{"compound": "orthorhombic CrCoCu intermetallic", "space_group": "Imm2, no. 44", "system": "(110) facet, thickness t = 10.1 Å", "method": "PBEsol", "remark": "doubtful", "DOS within ~0.2 eV of E_F [states/eV per atom]": 1.021}
{"compound": "hexagonal MoSiC2 (11-20)", "space_group": "P6_3mc, no. 186", "system": "thickness t = 6.2 Å", "method": "LDA", "DOS within ~0.2 eV of E_F [states/eV per atom]": 0.440}
{"compound": "FeCoMn2", "space_group": "F-43m", "method": "LDA (VWN)", "DOS within ~0.2 eV of E_F [states/eV per atom]": 1.313, "mean Fermi speed [10⁵ m/s]": 1.667, "spin polarisation near the Fermi level [%]": 53.06, "maximum atom-resolved spin moment [Bohr magnetons]": 2.464}
{"compound": "orthorhombic copper diselenide (001)", "space_group": "Pnnm, no. 58", "system": "thickness t = 9.5 Å", "method": "PBE+D3(BJ)", "DOS within ~0.2 eV of E_F [states/eV per atom]": 0.588}
{"compound": "NiCu", "space_group": "Pm-3m", "method": "LDA", "remark": "doubtful", "DOS within ~0.2 eV of E_F [states/eV per atom]": 1.193, "spin polarisation near the Fermi level [%]": -54.16}
{"compound": "rhombohedral CuAl intermetallic", "space_group": "R-3m, no. 166", "system": "(11-20) facet, thickness t = 4.1 Å", "method": "PBEsol", "DOS within ~0.2 eV of E_F [states/eV per atom]": 0.611}
{"compound": "monoclinic LiMg2Sn intermetallic", "space_group": "Cm, no. 8", "system": "(010) facet, thickness t = 10.0 Å", "method": "LDA", "DOS within ~0.2 eV of E_F [states/eV per atom]": 0.361}
{"compound": "B1 columbium carbide (001)", "system": "thickness t = 8.9 Å", "method": "LDA", "DOS within ~0.2 eV of E_F [states/eV per atom]": 0.393}